rigid-ion Morse (force field) gives ordered Mg0.6Zn0.4O (No. 12) (+1.5% (010) biaxial strain) a strain energy per atom of 4.535 meV per atom and a ⟨σ∥⟩ (tension positive) of 5.082 GPa. r²SCAN predicts that Rb2PdAsP (P21/m) (+1.2% biaxial strain in the (001) plane) has a strain energy per atom of 0.732 meV per atom and a ⟨σ∥⟩ (tension positive) of 0.323 GPa. GGA-PBEsol gives Zn2STe (R3m) (+1% biaxial strain in the (10-10) plane) a strain energy per atom of 1.139 meV per atom and a ⟨σ∥⟩ (tension positive) of 1.090 GPa. rVV10 gives SnSb2Te4 (No. 166) (+1.2% (0001) biaxial strain) a strain energy per atom of 1.891 meV per atom and a ⟨σ∥⟩ (tension positive) of 0.733 GPa.